Task: estimate the PBEsol (partly with r2SCAN force constants) + T-matrix and Boltzmann transport result for the Er_Ga defect in ZnInGaO4 (R3m) (ordered model, charge q = 0, n_def = 1×10²⁰ cm⁻³) (remark: the same calculation in r2SCAN missed its lab check; the real, disordered material conducts heat much less well).
Answer: mean phonon-defect scattering rate from the mass change alone (1.5 THz) 1.6 ns⁻¹ and mean phonon-defect scattering rate from the mass change alone (4 THz) 38 ns⁻¹

Q: What does HSE06 (partly with r2SCAN force constants) + T-matrix and Boltzmann transport give for Pt on Zn's site in wurtzite ZnO (P63mc) (charge -1, 1 unpaired electron, Pt relaxed off the site, no free-carrier scattering, 1e20 defects/cm³) (remark: the same calculation in r2SCAN missed its lab check on dopants that give free carriers; leaves out scattering by the defect's spin or reorientation)?
A: The mean phonon-defect scattering rate from the mass change alone (1.5 THz) is 7.8 ns⁻¹, the mean phonon-defect scattering rate from the mass change alone (2 THz) is 65 ns⁻¹, the mean phonon-defect scattering rate from the mass change alone (3 THz) is 34 ns⁻¹ and the mean phonon-defect scattering rate from the mass change alone (4 THz) is 29 ns⁻¹.